First-principles data

formula  symmetry  system  functional  remark  result  experimental value
ScNiP  Pnma  (101) surface, no spin  DFT-r2SCAN  -  surface energy 1.67 J/m2  -
CaBa2O2I2  #139  -  r2SCAN+rVV10  -  volume per atom 26.8 Å3/atom  -
Pd3Al4Ge  R3m  -  DFT-r2SCAN  -  shear modulus of elasticity 49 GPa; elastic modulus 131 GPa  -
HfZrI8  C2  -  DFT-HSE06  -  calculated Eg (direct) 2.83 eV; calculated SOC-corrected band gap 2.54 eV  -
pyrochlore Ti2Nd2O7  -  -  r2SCAN+U  -  shear modulus of elasticity 103 GPa; elastic modulus 264 GPa  -
CuSr2Ba2AsS3(11-20)  #194  -  DFT-r2SCAN  -  surface energy 0.79 J/m2  -
NaGdHg30Se8S24  Cm  -  DFT-HSE06  -  calculated bandgap energy 0.66 eV  -
La6As2PF6  #162  -  DFT-r2SCAN  -  crystallographic density Dx 5.83 g/cm³; formation energy ΔEcp relative to the most competing phases 34 meV/atom; atomisation energy per atom 5.64 eV/atom; density of states at the Fermi energy 0.41 per eV per atom  -
CuTa16Ge4C8Se8  #194  -  DFT-r2SCAN  -  formation energy per atom -0.70 eV/atom  -
CuNdLi2OSeS  #59  -  r2SCAN+rVV10  4f moments left out  magnetic moment per atom 0.00 μB per atom  -
Ge2Si  Imma  -  G0W0 with spin-orbit coupling  -  calculated bandgap energy 1.04 eV  -
Al2GaCoO6  #146  -  DFT-HSE06  -  calculated Eg (direct) 4.67 eV; calculated SOC-corrected band gap 4.65 eV  -
Hg2Hf3N2(0001)  #166  -  DFT-r2SCAN  -  work function Φ 4.52 eV  -
cubic HfO2  Fm-3m  -  DFT-r2SCAN  -  crystallographic density Dx 10.80 g/cm³; atomisation energy per atom 7.74 eV/atom  density 10.43 g/cm³ (cubic); HfO2 (monoclinic, P21/c): cohesive energy 7.81 eV per atom (atomization enthalpy at 298 K, thermochemical cycle)
Pt15Rh4Ti13N6  #221  -  DFT-PBEsol  -  volume per atom 13.1 Å3/atom  -
N8O16AgP7F48  #65  -  HSE06+D3  -  formation energy per atom -1.72 eV/atom  -
AlIn3O6(010)  #33  -  DFT-r2SCAN  -  valence band maximum below the vacuum level 6.89 eV  -
Au2V4C3(0001)  #164  -  DFT-r2SCAN  -  adsorption energy of intact H2O (r²SCAN) -0.24 eV  -
Al26MgAs26Te(110)  #216  -  DFT-r2SCAN  -  surface energy 0.82 J/m2  -
CdMgTe2  #122  -  DFT-r2SCAN  -  volume per atom 34.5 Å3/atom  -
AlCo4Fe6Mn(001)  #25  slab: large  DFT-r2SCAN  -  ΔE_H* (r2SCAN) -0.02 eV; ΔE_N* (r2SCAN) -1.26 eV; hydrogen adsorption energy minus nitrogen adsorption energy with the r2SCAN meta-GGA functional 1.25 eV  -
TaRu2Sb  #139  -  DFT-PBEsol  -  formation energy per atom -0.18 eV/atom  -
Sr5Te2S3  #166  compare: mixture  DFT (LDA)  -  V0 (LDA) 29.08 Å3/atom; E_f (LDA) -2.041 eV/atom  -
Sr2Al2Ge2Te  R-3m  -  DFT-r2SCAN  -  formation energy per atom -0.89 eV/atom  -